- In2Al2SbAs3 (P-4m2): r2SCAN+SOC cell volume per atom 27.0 Å^3/atom
- NiPt5Co2 (I4/mmm): OFR2 (remark: doubtful: it includes the strain energy of another functional's geometry) Ni3Co–Pt3Co mixing energy (Pm-3m endmembers as reference) -10.55 meV per atom
- Nb2Mo3Si (Cmmm): LDA electronic DOS in a window of about ±0.4 eV centered on the Fermi energy 0.775 states/eV per atom
- Ga3AlN2As2 (Cm): AM05 calculated E_gap 0.00 eV
- MgYAgCu (F-43m): r²SCAN electronic DOS in a window of about ±0.2 eV centered on the Fermi energy 0.717 states/eV per atom, mean Fermi speed 5.161 10⁵ m/s, direction-averaged ωp 5.445 eV, direction-averaged resistivity scaling figure of merit (ρ0λ) 10.38 10⁻¹⁶ Ω m²
- RuRh2Ga3 (P4/mmm): r²SCAN cell parameter a 3.006 Å, c-axis length 8.953 Å, D_calc 10.59 g/cm3, average nearest-neighbor distance 2.579 Å, Ga–neighbour distance averaged over the 8 closest atoms 2.597 Å
- CrMo2Pt6Zn3 (Cmmm): PBEsol (remark: not the ground state) calculated E_gap 0.00 eV
- MnAlPb (I4mm): LDA+SOC magnetic moment per atom 0.96 μB/atom